First-principles data

[HSE] monoclinic RbHB2P2O9 in P21/c: calculated minimum direct band gap = 7.78 eV, calculated SOC-corrected band gap = 7.78 eV
[r2SCAN+rVV10] tetragonal AgBeCl4 in I-4: electron effective mass in the ab plane = 4.6 m₀, me*[001] = 6.2 m₀
[r²SCAN] orthorhombic La3Ir2Zn3 in Cmcm: reflectance at 450 nm = 52 %, reflectance at 550 nm = 53 %, reflectance at 633 nm = 53 %, reflectance at 650 nm = 53 %
[r2SCAN+U] PbNi(SeO3)2 in Pnma: average partial charge on lead by Bader partitioning = 1.49 e, average partial charge on nickel by Bader partitioning = 1.41 e, average partial charge on selenium by Bader partitioning = 2.03 e, average partial charge on oxygen by Bader partitioning = -1.16 e